Calculated properties

Calculations on the Al_Si–Mg_Si pair in alpha-quartz silicon dioxide (lowest-energy configuration for each charge state) with HSE06 (remark: depends on the cell's size; not checked against measurements) yield a formation energy relative to the unstrained crystal at -1.5% hydrostatic volume strain, charge -1, Fermi energy at the valence band edge of 107 meV, a formation energy relative to the unstrained crystal at +1.5% hydrostatic volume strain, charge -1, Fermi energy at the valence band edge of -112 meV, a strain-induced shift in formation energy under -2% in-plane biaxial strain on (001), q = -1, E_F = E_VBM of 367 meV, a strain-induced shift in formation energy under +2% in-plane biaxial strain on (001), q = -1, E_F = E_VBM of -413 meV, a ΔE_form (-1% strain, uniaxial stress ∥ [100], q = -1, E_F at VBM, most stable orientation) of 35 meV and a ΔE_form (+1% strain, uniaxial stress ∥ [100], q = -1, E_F at VBM, most stable orientation) of -143 meV.
With HSE06, we obtain for S_O in sapphire (aluminium oxide) (lowest-energy configuration for each charge state) (remark: not checked against measurements) a ΔE_f (q = 0) at a hydrostatic volume change ΔV/V_0 = -1.5% of 335 meV, a ΔE_f (q = 0) at a hydrostatic volume change ΔV/V_0 = +1.5% of -327 meV, a ΔE_form (-2% biaxial strain, (001) plane, q = 0) of 711 meV, a ΔE_form (+2% biaxial strain, (001) plane, q = 0) of -683 meV, an E_form(ε = -1%) − E_form(ε = 0), uniaxial σ ∥ [100], q = 0, lowest-energy orientation of 120 meV and an E_form(ε = +1%) − E_form(ε = 0), uniaxial σ ∥ [100], q = 0, lowest-energy orientation of -122 meV.
With HSE06, we obtain for the Be_Ga–Ge_Ga pair in β-gallia [C2/m] (lowest-energy configuration for each charge state) (remark: not checked against measurements) a ΔE_f (q = 0) at a hydrostatic volume change ΔV/V_0 = -1.5% of -154 meV, a ΔE_f (q = 0) at a hydrostatic volume change ΔV/V_0 = +1.5% of 145 meV, a ΔE_form (-2% biaxial strain, (001) plane, q = 0) of -257 meV, a ΔE_form (+2% biaxial strain, (001) plane, q = 0) of 238 meV, a formation energy relative to the unstrained crystal at -1% strain under [100] uniaxial stress, defect charge 0 of -10 meV and a formation energy relative to the unstrained crystal at +1% strain under [100] uniaxial stress, defect charge 0 of 8 meV.
With HSE06, we obtain for the In_Hf–Nb_Hf pair in monoclinic hafnium dioxide [P2_1/c] (lowest-energy configuration for each charge state) (remark: the supercell may bias an open shell's anisotropy; not checked against measurements) a formation energy relative to the unstrained crystal at -1.5% hydrostatic volume strain, charge -1, Fermi energy at the valence band edge of 50 meV, a formation energy relative to the unstrained crystal at +1.5% hydrostatic volume strain, charge -1, Fermi energy at the valence band edge of -34 meV, a strain-induced shift in formation energy under -2% in-plane biaxial strain on (001), q = -1, E_F = E_VBM of 79 meV, a strain-induced shift in formation energy under +2% in-plane biaxial strain on (001), q = -1, E_F = E_VBM of -71 meV, a formation energy change ΔE_form at the VBM for defect charge -1 (uniaxial stress ∥ [100], -1% strain) of 43 meV and a formation energy change ΔE_form at the VBM for defect charge -1 (uniaxial stress ∥ [100], +1% strain) of -43 meV.
Calculations on La on Hf's site next to interstitial H in HfSiO4 [I41/amd] (in its lowest form at each charge) with HSE06 (remark: the supercell may bias an open shell's anisotropy; not checked against measurements) yield a formation energy relative to the unstrained crystal at -1.5% hydrostatic volume strain, charge +2, Fermi energy at the valence band edge of 434 meV, a formation energy relative to the unstrained crystal at +1.5% hydrostatic volume strain, charge +2, Fermi energy at the valence band edge of -428 meV, a strain-induced shift in formation energy under -2% in-plane biaxial strain on (001), q = +2, E_F = E_VBM of 592 meV, a strain-induced shift in formation energy under +2% in-plane biaxial strain on (001), q = +2, E_F = E_VBM of -517 meV, a ΔE_form (-1% strain, uniaxial stress ∥ [100], q = +2, E_F at VBM, most stable orientation) of 119 meV and a ΔE_form (+1% strain, uniaxial stress ∥ [100], q = +2, E_F at VBM, most stable orientation) of -152 meV.
Calculations on As on Si's site next to Se on Si's site in diamond cubic Si [Fd-3m] (in its lowest form at each charge) with HSE06 yield a formation energy relative to the unstrained crystal at -1.5% hydrostatic volume strain, charge +1, Fermi energy at the valence band edge of 77 meV, a formation energy relative to the unstrained crystal at +1.5% hydrostatic volume strain, charge +1, Fermi energy at the valence band edge of -79 meV, an E_f(ε) − E_f(0) for charge state q = +1 with E_F at the VBM, biaxial strain ε = -2% in the (001) plane, most favorable orientation of 197 meV, an E_f(ε) − E_f(0) for charge state q = +1 with E_F at the VBM, biaxial strain ε = +2% in the (001) plane, most favorable orientation of 10 meV, a ΔE_form (-1% strain, uniaxial stress ∥ [110], q = +1, E_F at VBM, most stable orientation) of 56 meV and a ΔE_form (+1% strain, uniaxial stress ∥ [110], q = +1, E_F at VBM, most stable orientation) of -42 meV.
Calculations on the P_Te–V_Te pair in zinc-blende ZnTe (lowest-energy configuration for each charge state) with HSE06 (remark: not checked against measurements) yield a formation energy relative to the unstrained crystal at -1.5% hydrostatic volume strain, charge +1, Fermi energy at the valence band edge of 26 meV, a formation energy relative to the unstrained crystal at +1.5% hydrostatic volume strain, charge +1, Fermi energy at the valence band edge of -32 meV, an E_f(ε) − E_f(0) for charge state q = +1 with E_F at the VBM, biaxial strain ε = -2% in the (001) plane, most favorable orientation of 59 meV, an E_f(ε) − E_f(0) for charge state q = +1 with E_F at the VBM, biaxial strain ε = +2% in the (001) plane, most favorable orientation of 22 meV, a ΔE_form (-1% strain, uniaxial stress ∥ [110], q = +1, E_F at VBM, most stable orientation) of 52 meV and a ΔE_form (+1% strain, uniaxial stress ∥ [110], q = +1, E_F at VBM, most stable orientation) of 3 meV.
Calculations on the Hf_Al–Mg_Al pair in w-aluminum nitride (lowest-energy configuration for each charge state) with HSE06 (remark: not checked against measurements) yield a ΔE_f (q = 0) at a hydrostatic volume change ΔV/V_0 = -1.5% of 244 meV, a ΔE_f (q = 0) at a hydrostatic volume change ΔV/V_0 = +1.5% of -238 meV, a ΔE_form (-2% biaxial strain, (001) plane, q = 0) of 649 meV, a ΔE_form (+2% biaxial strain, (001) plane, q = 0) of -680 meV, an E_form(ε = -1%) − E_form(ε = 0), uniaxial σ ∥ [100], q = 0, lowest-energy orientation of 111 meV and an E_form(ε = +1%) − E_form(ε = 0), uniaxial σ ∥ [100], q = 0, lowest-energy orientation of -130 meV.
With HSE06, we obtain for the Ca_La–Hf_Al pair in rhombohedral lanthanum aluminum oxide (lowest-energy configuration for each charge state) (remark: rough, as the host's stress is far from linear; depends on the cell's size; not checked against measurements) a ΔE_f (q = 0) at a hydrostatic volume change ΔV/V_0 = -1.5% of 248 meV, a ΔE_f (q = 0) at a hydrostatic volume change ΔV/V_0 = +1.5% of -237 meV and an E_form(ε = -1%) − E_form(ε = 0), uniaxial σ ∥ [100], q = 0, lowest-energy orientation of 8 meV.
With HSE06, we obtain for the S_P–H_i pair in zinc-blende gallium(III) phosphide (lowest-energy configuration for each charge state) (remark: not checked against measurements) a ΔE_f (q = 0) at a hydrostatic volume change ΔV/V_0 = -1.5% of 50 meV, a ΔE_f (q = 0) at a hydrostatic volume change ΔV/V_0 = +1.5% of -51 meV, a change in defect formation energy at -2% biaxial strain in the (001) plane, most favorable orientation, charge state 0 of 72 meV, a change in defect formation energy at +2% biaxial strain in the (001) plane, most favorable orientation, charge state 0 of -80 meV, an E_form(ε = -1%) − E_form(ε = 0), uniaxial σ ∥ [110], q = 0, lowest-energy orientation of 9 meV and an E_form(ε = +1%) − E_form(ε = 0), uniaxial σ ∥ [110], q = 0, lowest-energy orientation of -30 meV.
Calculations on the C_Si–Ti_Si pair in beta-silicon nitride (lowest-energy configuration for each charge state) with HSE06 (remark: the supercell may bias an open shell's anisotropy; not checked against measurements) yield a formation energy relative to the unstrained crystal at -1.5% hydrostatic volume strain, charge -1, Fermi energy at the valence band edge of 53 meV, a formation energy relative to the unstrained crystal at +1.5% hydrostatic volume strain, charge -1, Fermi energy at the valence band edge of -68 meV, a strain-induced shift in formation energy under +2% in-plane biaxial strain on (001), q = -1, E_F = E_VBM of -434 meV, a ΔE_form (-1% strain, uniaxial stress ∥ [100], q = -1, E_F at VBM, most stable orientation) of -53 meV and a ΔE_form (+1% strain, uniaxial stress ∥ [100], q = -1, E_F at VBM, most stable orientation) of -188 meV.
With HSE06, we obtain for Ga on Sb's site in zinc-blende GaSb [F-43m] (in its lowest form at each charge) (remark: the spin is unsure; it may have changed its form; not checked against measurements) a ΔE_f (q = 0) at a hydrostatic volume change ΔV/V_0 = -1.5% of -24 meV, a change in defect formation energy at -2% biaxial strain in the (001) plane, most favorable orientation, charge state 0 of -190 meV and an E_form(ε = -1%) − E_form(ε = 0), uniaxial σ ∥ [110], q = 0, lowest-energy orientation of -89 meV.